## ZnCo₂SbO₆ in P1
r2SCAN+U shifted to the HSE06 gap results
refractive index at 589 nm (at 61° from b): 2.01
refractive index at 589 nm (at 21° from c): 2.28
refractive index at 589 nm (at 26° from a): 2.38

## RbYGeSe₃ in P2₁/m
r2SCAN+rVV10 results
formation energy: -1.43 eV per atom

## C13H10Br2FNO in P-1
r2SCAN+rVV10 results
electron density of states mass: 2.9 m_e
effective density of conduction states at 300 K: 1.2e+20 per cm³
distance to the next conduction band: 0.07 eV
hole mass: 16 m_e
hole density of states mass: 11 m_e
effective density of valence states at 300 K: 9.5e+20 per cm³

## CaPbSiO₅ in C2/c
r2SCAN results
formation energy: -2.38 eV per atom

## LaMgZn in Pmma
r2SCAN results
mean Bader charge (La): 0.98 e
mean Bader charge (Zn): -1.09 e

## Rb2Tl2Te3 in C2/m
r2SCAN+rVV10 results
permittivity at 633 nm (ε1): 3.1
permittivity at 633 nm (ε2): 3.6

## HfTi2Ni2 in P4/mbm
r2SCAN results
wavelength (dip in reflectance): 440 nm
reflectance (dip in reflectance): 50 %

## MgB₂O₄ in Pbcn
r2SCAN results
electrons per atom (filled shells, B 2p): 1.1
band centre from the valence band top (filled shells, B 2p): -5.10 eV
electrons per atom (filled shells, O 2p): 5.0
band centre from the valence band top (filled shells, O 2p): -3.05 eV

## Zr₅Ti₇O₂₄ in P2
r2SCAN results
mean Bader basin volume (Zr): 10.1 Å³
mean Bader basin volume (Ti): 7.0 Å³
mean Bader basin volume (O): 12.3 Å³

## CrNiRh2 in P4/mmm
r2SCAN results
volume: 12.9 Å³ per atom

## AuZnGa₂ in P2₁/m
r2SCAN results
permittivity at 633 nm (ε1): -13
permittivity at 633 nm (ε2): 38

## PtCrTe₄ in P2/m
r2SCAN+rVV10 results
bulk modulus: 47 GPa